Relaxed structures from a DFT study of Pd on Ga's site in Ga2O3 (C2/m)

They can include metastable forms and reference structures, such as a clean host or a free molecule. Learned potentials proposed many of the starting structures, and made any amorphous part.

A periodic cell (Ga67O102Pd, charge -1, net moment 2 μB), relaxed in HSE06:
170
Lattice="-3.3507 -4.5598 -11.2842 -1.3888 -12.1593 5.641 -10.8679 6.0797 -5.6454" pbc="T T T"
Ga -13.515 1.517 -15.266
O -13.058 -4.564 -13.503
O -13.068 -1.522 -13.496
O -13.057 1.519 -13.492
Ga -10.182 -3.046 -12.952
Ga -10.182 -0.007 -12.952
O -9.186 -4.561 -12.67
O -9.199 -1.529 -12.657
Ga -13.402 -6.085 -12.344
Ga -13.414 -3.044 -12.343
Ga -13.411 -0.001 -12.336
O -11.516 -6.085 -11.666
O -11.528 -3.038 -11.661
O -11.526 -0.008 -11.653
O -5.383 -4.557 -11.65
O -13.563 -7.604 -10.939
O -7.437 -6.075 -10.931
O -13.575 -4.556 -10.941
O -7.442 -3.047 -10.916
O -13.579 -1.519 -10.931
Ga -11.69 -10.652 -10.254
Ga -11.69 -4.55 -10.261
Ga -11.675 -7.602 -10.237
Ga -5.553 -6.076 -10.229
Ga -5.535 -3.033 -10.244
Ga -11.691 -1.515 -10.247
Ga -11.691 1.521 -10.242
O -9.789 -4.547 -9.952
O -9.762 -7.6 -9.895
O -3.634 -6.08 -9.919
O -9.781 -1.52 -9.918
O -9.79 1.508 -9.907
Ga -8.784 -9.139 -9.621
Ga -8.785 -6.06 -9.625
Ga -8.791 -3.041 -9.62
Ga -8.785 -0.003 -9.63
O -12.037 -12.17 -9.085
O -12.065 -9.143 -9.118
O -5.879 -7.597 -9.074
O -12.065 -6.057 -9.121
O -5.851 -4.543 -9.092
O -12.038 -3.031 -9.091
O -5.876 -1.519 -9.08
O -12.041 0.002 -9.086
O -12.02 3.047 -9.082
O -8.207 -9.306 -7.923
O -8.208 -5.895 -7.928
O -8.333 -2.999 -7.851
O -8.33 0.011 -7.853
O -8.335 -12.2 -7.841
Ga -5.433 -13.681 -7.306
Ga -5.445 -10.645 -7.307
Ga -11.619 -9.14 -7.335
Ga -5.433 -7.599 -7.292
Ga -11.619 -6.059 -7.337
Ga -5.443 -4.556 -7.309
Ga -11.571 -3.032 -7.316
Ga -5.431 -1.517 -7.306
Ga -11.577 0.005 -7.314
Ga -11.571 3.041 -7.307
O -10.736 -7.599 -7.104
O -4.442 -12.165 -7.025
O -10.597 -10.642 -7.029
O -4.444 -9.13 -7.032
O -4.442 -6.07 -7.03
O -10.596 -4.556 -7.036
O -4.443 -3.035 -7.019
O -10.587 -1.511 -7.025
O -10.585 1.52 -7.02
O -10.58 4.558 -7.022
Ga -8.671 -13.693 -6.675
Ga -8.665 -10.659 -6.687
Pd -8.659 -7.6 -6.67
Ga -8.663 -4.54 -6.694
Ga -2.544 -3.042 -6.681
Ga -8.671 -1.504 -6.689
Ga -8.671 1.523 -6.692
O -6.767 -13.695 -6.002
O -6.747 -10.684 -5.987
O -12.929 -9.14 -5.997
O -12.926 -6.057 -5.996
O -6.748 -4.516 -5.993
O -6.77 -1.5 -6.009
O -6.776 1.521 -6.005
O -6.628 -7.601 -5.892
O -8.828 -12.197 -5.277
O -2.71 -4.562 -5.278
O -8.826 -3.004 -5.288
O -2.697 -1.515 -5.276
O -8.832 0.008 -5.286
O -8.833 3.033 -5.283
O -8.801 -9.288 -5.211
O -8.801 -5.912 -5.215
Ga -6.924 -12.158 -4.597
Ga -6.932 -9.124 -4.586
Ga -13.053 -7.6 -4.608
Ga -6.934 -6.075 -4.588
Ga -6.929 -3.038 -4.605
Ga -6.937 0 -4.603
Ga -6.947 3.036 -4.599
O -5.009 -15.197 -4.273
O -5.006 -12.171 -4.262
O -11.133 -7.602 -4.294
O -11.173 -4.551 -4.269
O -5.015 -3.023 -4.266
O -11.154 -1.525 -4.284
O -5.026 0.007 -4.265
O -11.158 1.519 -4.282
O -5.014 -9.132 -4.235
O -5.019 -6.067 -4.237
Ga -4.016 -13.685 -3.976
Ga -4.027 -10.648 -3.973
Ga -10.168 -9.139 -3.986
Ga -4.048 -7.598 -3.979
Ga -10.166 -6.066 -3.988
Ga -4.04 -4.548 -3.971
Ga -10.165 -3.043 -3.996
Ga -4.03 -1.508 -3.975
Ga -10.176 -0.002 -3.989
Ga -10.173 3.037 -3.985
O -7.242 -10.658 -3.419
O -7.307 -7.6 -3.419
O -7.244 -4.538 -3.426
O -7.275 -1.517 -3.446
O -7.287 1.515 -3.442
O -3.569 -13.681 -2.197
O -3.578 -10.641 -2.194
O -9.729 -9.122 -2.204
O -3.584 -7.596 -2.201
O -9.725 -6.08 -2.208
O -3.574 -4.549 -2.2
O -9.711 -3.044 -2.22
O -3.574 -1.517 -2.203
O -3.585 1.513 -2.198
Ga -6.826 -7.596 -1.659
Ga -6.811 -4.553 -1.656
Ga -6.822 -1.521 -1.672
Ga -6.812 -10.64 -1.65
O -5.828 -12.162 -1.357
O -5.836 -9.114 -1.357
O -5.832 -6.079 -1.37
O -11.963 -4.561 -1.38
O -5.829 -3.031 -1.361
Ga -10.06 -7.6 -1.057
Ga -10.05 -4.559 -1.056
Ga -3.927 -12.16 -1.035
Ga -3.927 -9.113 -1.043
Ga -3.923 -6.074 -1.045
Ga -3.92 -3.035 -1.038
Ga -3.923 -0.004 -1.039
O -2.042 -9.11 -0.365
O -8.174 -7.607 -0.368
O -2.041 -6.078 -0.367
O -8.163 -4.559 -0.375
O -2.035 -3.036 -0.356
O -10.224 -6.092 0.347
O -4.097 -10.627 0.372
O -4.093 -7.595 0.371
O -4.089 -4.557 0.355
Ga -2.208 -10.638 1.049
Ga -2.199 -7.604 1.041
Ga -2.208 -4.56 1.056
O -6.438 -6.093 1.342
O -6.427 -9.118 1.375
Ga -5.434 -10.63 1.671
Ga -5.436 -7.596 1.671
O -2.537 -12.165 2.204
O -2.547 -9.12 2.206
O -2.508 -6.093 2.194
Ga -2.084 -12.159 3.978

A periodic cell (Ga67O102Pd, net moment 1 μB), relaxed in HSE06:
170
Lattice="-3.3507 -4.5598 -11.2842 -1.3888 -12.1593 5.641 -10.8679 6.0797 -5.6454" pbc="T T T"
Ga -13.524 1.517 -15.271
O -13.063 -4.561 -13.497
O -13.064 -1.522 -13.49
O -13.063 1.511 -13.496
Ga -10.171 -3.039 -12.948
Ga -10.181 0 -12.942
O -9.184 -4.558 -12.659
O -9.188 -1.518 -12.655
Ga -13.408 -6.08 -12.343
Ga -13.41 -3.044 -12.339
Ga -13.411 -0.009 -12.328
O -11.519 -6.08 -11.659
O -5.383 -4.562 -11.652
O -11.516 -3.046 -11.653
O -11.519 -0.012 -11.641
O -13.571 -7.601 -10.93
O -7.439 -6.079 -10.919
O -13.573 -4.561 -10.939
O -7.435 -3.043 -10.925
O -13.573 -1.532 -10.927
Ga -11.681 -7.603 -10.252
Ga -11.679 -4.565 -10.255
Ga -11.687 -10.641 -10.238
Ga -5.554 -6.084 -10.235
Ga -5.547 -3.041 -10.245
Ga -11.68 -1.545 -10.242
Ga -11.695 1.47 -10.21
O -9.773 -7.6 -9.907
O -3.642 -6.083 -9.915
O -9.765 -4.564 -9.918
O -9.765 -1.533 -9.913
O -9.772 1.504 -9.901
Ga -8.786 -9.12 -9.619
Ga -8.779 -6.083 -9.623
Ga -8.773 -3.048 -9.623
Ga -8.778 -0.014 -9.619
O -12.026 -12.158 -9.075
O -12.026 -9.117 -9.08
O -5.903 -7.599 -9.072
O -12.019 -6.082 -9.103
O -5.889 -4.56 -9.083
O -12.023 -3.058 -9.086
O -5.888 -1.521 -9.086
O -12.029 -0.053 -9.07
O -12.124 2.869 -9.005
O -8.303 -3.04 -7.852
O -8.329 -12.156 -7.849
O -8.344 -9.115 -7.841
O -8.331 -6.083 -7.846
O -8.31 -0.008 -7.847
Ga -5.441 -10.645 -7.308
Ga -11.559 -9.115 -7.31
Ga -5.444 -7.605 -7.3
Ga -11.548 -6.052 -7.338
Ga -5.437 -4.564 -7.307
Ga -11.563 -3.036 -7.313
Ga -5.438 -1.518 -7.31
Ga -11.562 -0.011 -7.299
Ga -11.567 3.005 -7.287
O -4.452 -12.164 -7.021
O -10.584 -10.637 -7.008
O -4.453 -9.125 -7.019
O -10.6 -7.586 -6.988
O -4.453 -6.086 -7.02
O -10.554 -4.543 -7.032
O -4.451 -3.04 -7.017
O -10.566 -1.526 -7.015
O -10.561 1.496 -6.987
O -10.586 4.54 -7.032
Ga -8.664 -13.679 -6.694
Ga -8.669 -10.641 -6.688
Ga -8.675 -7.595 -6.682
Ga -8.655 -4.555 -6.692
Ga -2.55 -3.057 -6.705
Ga -8.656 -1.525 -6.69
Ga -8.657 1.507 -6.68
O -12.924 -5.914 -6.11
O -6.776 -13.681 -6.013
O -6.782 -10.64 -6.009
O -12.915 -9.164 -6.006
O -6.787 -7.599 -6.005
O -6.774 -4.561 -6.006
O -6.769 -1.521 -6.005
O -6.772 1.515 -6
O -8.83 -12.163 -5.282
O -8.837 -9.123 -5.276
O -8.83 -6.076 -5.279
O -2.714 -4.581 -5.293
O -8.82 -3.036 -5.282
O -2.71 -1.512 -5.288
O -8.82 -0.005 -5.277
O -8.83 3.039 -5.275
Pd -13.073 -7.608 -4.664
Ga -6.942 -12.16 -4.602
Ga -6.95 -9.115 -4.597
Ga -6.941 -6.077 -4.595
Ga -6.933 -3.038 -4.597
Ga -6.933 0 -4.595
Ga -6.944 3.042 -4.592
O -5.027 -15.198 -4.269
O -5.03 -12.16 -4.278
O -5.042 -9.107 -4.29
O -5.032 -6.074 -4.273
O -11.151 -4.553 -4.285
O -5.019 -3.036 -4.271
O -11.156 -1.515 -4.276
O -5.02 0 -4.269
O -11.161 1.52 -4.264
O -11.131 -7.608 -4.211
Ga -4.039 -13.677 -3.983
Ga -4.057 -10.627 -4.011
Ga -10.163 -9.146 -3.964
Ga -4.047 -7.595 -3.984
Ga -10.163 -6.066 -3.974
Ga -4.034 -4.559 -3.975
Ga -10.166 -3.033 -3.989
Ga -4.04 -1.518 -3.959
Ga -10.168 0.003 -3.987
Ga -10.171 3.038 -3.979
O -7.282 -10.64 -3.442
O -7.293 -7.595 -3.439
O -7.28 -4.555 -3.439
O -7.272 -1.519 -3.439
O -7.28 1.519 -3.437
O -3.584 -13.679 -2.203
O -3.623 -10.604 -2.238
O -9.7 -9.133 -2.194
O -3.601 -7.591 -2.209
O -9.711 -6.079 -2.199
O -3.616 -4.566 -2.193
O -9.716 -3.041 -2.212
O -3.577 -1.519 -2.194
O -3.584 1.522 -2.209
Ga -6.828 -10.637 -1.666
Ga -6.842 -7.594 -1.664
Ga -6.826 -4.555 -1.663
Ga -6.822 -1.516 -1.665
O -5.837 -12.158 -1.379
O -5.855 -9.11 -1.375
O -5.853 -6.079 -1.366
O -11.969 -4.568 -1.383
O -5.839 -3.036 -1.367
Ga -3.924 -12.121 -1.09
Ga -3.942 -9.104 -1.055
Ga -10.061 -7.606 -1.048
Ga -3.939 -6.079 -1.042
Ga -10.058 -4.559 -1.049
Ga -3.925 -3.043 -1.04
Ga -3.922 0.004 -1.044
O -2.041 -9.086 -0.377
O -8.175 -7.598 -0.358
O -2.042 -6.075 -0.362
O -8.169 -4.556 -0.363
O -2.042 -3.046 -0.342
O -4.106 -10.613 0.345
O -4.099 -7.59 0.36
O -10.223 -6.081 0.359
O -4.096 -4.56 0.37
Ga -2.196 -10.609 1.003
Ga -2.203 -7.588 1.038
Ga -2.207 -4.557 1.052
O -6.424 -9.116 1.376
O -6.427 -6.078 1.378
Ga -5.427 -10.633 1.655
Ga -5.436 -7.597 1.66
O -2.553 -12.111 2.19
O -2.541 -9.111 2.192
O -2.55 -6.078 2.204
Ga -2.084 -12.173 3.968
Ga -2.087 -9.127 3.967

A periodic cell (Ga67O102Pd, charge +1), relaxed in HSE06:
170
Lattice="-3.3507 -4.5598 -11.2842 -1.3888 -12.1593 5.641 -10.8679 6.0797 -5.6454" pbc="T T T"
Ga -13.518 1.517 -15.276
O -13.065 -4.563 -13.496
O -13.062 -1.523 -13.496
O -13.054 1.516 -13.497
Ga -10.176 -3.044 -12.951
Ga -10.174 -0.008 -12.957
O -9.186 -4.563 -12.662
O -9.188 -1.525 -12.661
Ga -13.409 -6.08 -12.338
Ga -13.404 -3.045 -12.34
Ga -13.409 -0.013 -12.34
O -11.52 -6.084 -11.65
O -11.518 -3.043 -11.652
O -11.518 0.005 -11.654
O -5.386 -4.56 -11.649
O -13.573 -7.604 -10.927
O -7.439 -6.079 -10.919
O -13.568 -4.563 -10.93
O -7.442 -3.043 -10.924
O -13.566 -1.518 -10.929
Ga -11.681 -7.603 -10.256
Ga -11.678 -10.643 -10.248
Ga -5.553 -6.078 -10.233
Ga -11.683 -4.565 -10.248
Ga -5.553 -3.037 -10.237
Ga -11.684 -1.538 -10.242
Ga -11.679 1.47 -10.25
O -9.773 -7.602 -9.906
O -3.639 -6.08 -9.917
O -9.774 -4.565 -9.912
O -9.775 -1.525 -9.916
O -9.777 1.512 -9.917
Ga -8.779 -9.12 -9.625
Ga -8.781 -6.082 -9.624
Ga -8.785 -3.045 -9.626
Ga -8.782 -0.01 -9.625
O -12.023 -12.16 -9.088
O -12.03 -9.12 -9.086
O -5.895 -7.597 -9.079
O -12.032 -6.088 -9.085
O -5.895 -4.557 -9.082
O -12.029 -3.049 -9.084
O -5.9 -1.519 -9.083
O -12.033 -0.01 -9.081
O -12.015 3.043 -9.103
O -8.328 -12.16 -7.849
O -8.338 -9.12 -7.845
O -8.339 -6.081 -7.844
O -8.333 -3.042 -7.849
O -8.33 -0.002 -7.85
Ga -5.442 -13.676 -7.299
Ga -5.438 -10.637 -7.302
Ga -11.536 -9.121 -7.332
Ga -5.434 -7.6 -7.304
Ga -11.539 -6.085 -7.331
Ga -5.45 -4.564 -7.306
Ga -11.569 -3.04 -7.313
Ga -5.46 -1.519 -7.309
Ga -11.572 -0.003 -7.304
Ga -11.559 3.048 -7.294
O -4.453 -12.159 -7.012
O -10.585 -10.643 -7.008
O -4.447 -9.119 -7.015
O -10.583 -7.602 -6.986
O -4.448 -6.076 -7.019
O -10.588 -4.561 -7.007
O -4.465 -3.037 -7.012
O -10.585 -1.521 -7.018
O -10.585 1.523 -7.041
O -10.57 4.56 -7.031
Ga -8.665 -13.682 -6.693
Ga -8.663 -10.644 -6.689
Ga -8.656 -7.601 -6.686
Ga -8.668 -4.558 -6.689
Ga -2.574 -3.067 -6.722
Ga -8.674 -1.521 -6.692
Ga -8.669 1.515 -6.688
O -6.779 -13.68 -6.002
O -6.779 -10.637 -6.003
O -12.906 -9.108 -6.006
O -6.777 -7.599 -6.006
O -12.908 -6.094 -6.005
O -6.784 -4.562 -6.005
O -6.788 -1.522 -6.005
O -6.782 1.518 -6.005
O -8.832 -12.159 -5.283
O -8.833 -9.117 -5.278
O -8.834 -6.082 -5.277
O -2.695 -4.548 -5.286
O -8.837 -3.042 -5.281
O -2.699 -1.522 -5.26
O -8.838 0.001 -5.285
O -8.831 3.04 -5.288
Pd -13.072 -7.601 -4.686
Ga -6.944 -12.157 -4.597
Ga -6.938 -9.118 -4.595
Ga -6.939 -6.08 -4.594
Ga -6.949 -3.041 -4.597
Ga -6.949 -0.001 -4.598
Ga -6.941 3.036 -4.599
O -5.027 -15.2 -4.266
O -5.03 -12.159 -4.258
O -5.027 -9.118 -4.269
O -5.025 -6.077 -4.275
O -11.169 -4.556 -4.274
O -5.028 -3.039 -4.278
O -11.168 -1.518 -4.273
O -5.028 -0.002 -4.277
O -11.159 1.522 -4.281
O -11.151 -7.601 -4.237
Ga -4.041 -13.679 -3.98
Ga -4.039 -10.637 -3.99
Ga -10.159 -9.145 -3.976
Ga -4.039 -7.598 -3.983
Ga -10.161 -6.057 -3.976
Ga -4.041 -4.559 -3.983
Ga -10.176 -3.033 -3.983
Ga -10.176 0.001 -3.984
Ga -10.169 3.039 -3.986
Ga -4.07 -1.52 -3.942
O -7.287 -10.638 -3.44
O -7.279 -7.598 -3.439
O -7.282 -4.559 -3.44
O -7.279 -1.521 -3.44
O -7.283 1.518 -3.441
O -3.601 -13.68 -2.189
O -3.574 -10.636 -2.209
O -9.711 -9.124 -2.207
O -3.581 -7.596 -2.208
O -9.712 -6.078 -2.207
O -3.571 -4.552 -2.211
O -9.72 -3.042 -2.209
O -3.568 -1.519 -2.193
O -3.573 1.515 -2.209
Ga -6.839 -10.633 -1.666
Ga -6.819 -7.597 -1.665
Ga -6.823 -4.558 -1.665
Ga -6.828 -1.521 -1.663
O -5.854 -12.161 -1.37
O -5.836 -9.122 -1.376
O -5.832 -6.076 -1.375
O -11.973 -4.564 -1.395
O -5.834 -3.038 -1.376
Ga -3.963 -12.133 -1.081
Ga -3.931 -9.107 -1.052
Ga -10.043 -7.602 -1.05
Ga -3.924 -6.073 -1.052
Ga -10.056 -4.559 -1.049
Ga -3.927 -3.041 -1.038
Ga -3.928 0.004 -1.037
O -2.043 -9.128 -0.364
O -8.162 -7.6 -0.368
O -2.042 -6.079 -0.36
O -8.165 -4.559 -0.367
O -2.035 -3.036 -0.365
O -4.086 -10.653 0.356
O -4.09 -7.601 0.36
O -10.217 -6.08 0.352
O -4.088 -4.555 0.36
Ga -2.204 -10.591 1.039
Ga -2.21 -7.583 1.051
Ga -2.203 -4.556 1.051
O -6.417 -9.122 1.367
O -6.419 -6.079 1.372
Ga -5.432 -10.639 1.66
Ga -5.432 -7.6 1.66
O -2.538 -12.165 2.184
O -2.555 -9.112 2.209
O -2.55 -6.072 2.209
Ga -2.08 -12.168 3.992

A periodic cell (Ga67O102Pd, net moment 1 μB), relaxed in HSE06:
170
Lattice="-3.3507 -4.5598 -11.2842 -1.3888 -12.1593 5.641 -10.8679 6.0797 -5.6454" pbc="T T T"
Ga -13.52 1.514 -15.27
O -13.067 -4.56 -13.496
O -13.074 -1.521 -13.494
O -13.066 1.514 -13.494
Ga -10.178 -3.043 -12.946
Ga -10.18 -0.007 -12.944
O -9.185 -4.561 -12.669
O -9.19 -1.525 -12.657
Ga -13.402 -6.082 -12.341
Ga -13.413 -3.041 -12.338
Ga -13.413 -0.003 -12.336
O -11.517 -6.08 -11.658
O -5.382 -4.56 -11.658
O -11.527 -3.035 -11.656
O -11.526 -0.004 -11.651
O -13.56 -7.602 -10.934
O -7.437 -6.074 -10.945
O -13.574 -4.556 -10.933
O -7.437 -3.045 -10.926
O -13.578 -1.519 -10.928
Ga -11.689 -4.547 -10.253
Ga -11.677 -10.641 -10.243
Ga -11.674 -7.593 -10.244
Ga -5.553 -6.077 -10.248
Ga -5.54 -3.041 -10.246
Ga -11.69 -1.516 -10.243
Ga -11.691 1.515 -10.241
O -9.76 -7.581 -9.901
O -3.64 -6.085 -9.92
O -9.785 -4.536 -9.946
O -9.78 -1.515 -9.917
O -9.792 1.502 -9.901
Ga -8.783 -9.107 -9.615
Ga -8.779 -6.046 -9.646
Ga -8.784 -3.03 -9.634
Ga -8.784 -0.004 -9.62
O -12.019 -12.158 -9.08
O -12.024 -9.121 -9.093
O -5.902 -7.601 -9.094
O -12.035 -6.067 -9.098
O -5.863 -4.554 -9.094
O -12.036 -3.032 -9.086
O -5.877 -1.53 -9.079
O -12.043 0 -9.081
O -12.015 3.042 -9.087
O -8.223 -5.91 -7.927
O -8.318 -2.988 -7.863
O -8.326 -12.168 -7.838
O -8.314 -9.169 -7.837
O -8.323 0.017 -7.847
Ga -5.44 -10.646 -7.302
Ga -11.572 -9.134 -7.318
Ga -5.439 -7.602 -7.328
Ga -11.572 -6.054 -7.328
Ga -5.444 -4.562 -7.313
Ga -11.568 -3.026 -7.314
Ga -5.432 -1.526 -7.304
Ga -11.573 0.008 -7.31
Ga -11.567 3.042 -7.31
O -10.604 -7.592 -7.081
O -4.443 -12.163 -7.022
O -10.584 -10.647 -7.008
O -4.458 -9.12 -7.019
O -4.459 -6.084 -7.016
O -10.574 -4.544 -7.032
O -4.446 -3.046 -7.015
O -10.581 -1.508 -7.02
O -10.581 1.523 -7.015
O -10.573 4.559 -7.027
Ga -8.664 -13.691 -6.685
Ga -8.671 -10.671 -6.65
Ga -8.651 -4.511 -6.723
Ga -2.538 -3.043 -6.693
Ga -8.666 -1.496 -6.691
Ga -8.668 1.525 -6.678
Pd -8.662 -7.592 -6.628
O -6.768 -13.69 -6.007
O -6.761 -10.666 -5.991
O -12.905 -9.123 -6.013
O -6.768 -7.608 -6
O -12.898 -6.077 -6.016
O -6.765 -4.539 -5.995
O -6.773 -1.509 -6.006
O -6.773 1.521 -5.994
O -8.826 -12.194 -5.27
O -8.82 -6.036 -5.286
O -2.705 -4.559 -5.282
O -8.827 -3.028 -5.292
O -2.692 -1.521 -5.283
O -8.83 0.006 -5.28
O -8.827 3.039 -5.274
O -8.811 -9.286 -5.182
Ga -6.926 -12.175 -4.592
Ga -6.943 -9.158 -4.557
Ga -13.061 -7.604 -4.61
Ga -6.929 -6.063 -4.582
Ga -6.935 -3.032 -4.605
Ga -6.937 0.003 -4.594
Ga -6.939 3.04 -4.59
O -5.015 -15.201 -4.28
O -5.013 -12.169 -4.272
O -5.03 -9.121 -4.268
O -11.136 -7.614 -4.304
O -5.027 -6.08 -4.27
O -11.152 -4.562 -4.284
O -5.025 -3.035 -4.268
O -11.158 -1.523 -4.278
O -5.025 0.004 -4.268
O -11.162 1.518 -4.274
Ga -4.025 -13.686 -3.983
Ga -4.04 -10.643 -3.98
Ga -10.187 -9.148 -3.954
Ga -4.041 -7.602 -3.977
Ga -10.176 -6.085 -3.982
Ga -4.041 -4.556 -3.98
Ga -10.166 -3.041 -3.991
Ga -4.035 -1.515 -3.987
Ga -10.175 -0.002 -3.985
Ga -10.173 3.036 -3.984
O -7.244 -10.675 -3.408
O -7.284 -7.6 -3.444
O -7.283 -4.552 -3.437
O -7.283 -1.518 -3.443
O -7.284 1.52 -3.436
O -3.574 -13.685 -2.207
O -3.585 -10.64 -2.205
O -9.716 -9.118 -2.189
O -3.59 -7.599 -2.202
O -9.709 -6.083 -2.212
O -3.589 -4.561 -2.205
O -9.709 -3.042 -2.217
O -3.575 -1.521 -2.215
O -3.577 1.517 -2.208
Ga -6.828 -7.602 -1.664
Ga -6.822 -4.557 -1.662
Ga -6.824 -1.519 -1.67
Ga -6.81 -10.652 -1.636
O -5.825 -12.173 -1.357
O -5.837 -9.119 -1.369
O -5.84 -6.081 -1.378
O -11.957 -4.563 -1.386
O -5.837 -3.038 -1.373
Ga -10.048 -4.558 -1.054
Ga -3.925 -3.036 -1.052
Ga -3.921 -0.003 -1.055
Ga -3.918 -12.164 -1.049
Ga -3.925 -9.12 -1.045
Ga -10.054 -7.597 -1.04
Ga -3.931 -6.079 -1.043
O -2.038 -9.117 -0.365
O -8.164 -7.599 -0.362
O -2.043 -6.077 -0.363
O -8.162 -4.559 -0.367
O -2.039 -3.041 -0.368
O -4.085 -10.639 0.362
O -4.091 -7.598 0.367
O -10.215 -6.084 0.355
O -4.096 -4.558 0.364
Ga -2.198 -10.639 1.041
Ga -2.203 -7.601 1.047
Ga -2.206 -4.564 1.04
O -6.415 -9.115 1.374
O -6.415 -6.072 1.375
Ga -5.426 -10.635 1.661
Ga -5.429 -7.593 1.671
O -2.523 -12.164 2.194
O -2.539 -9.123 2.202
O -2.543 -6.082 2.205
Ga -2.081 -12.16 3.973
Ga -2.08 -9.123 3.977
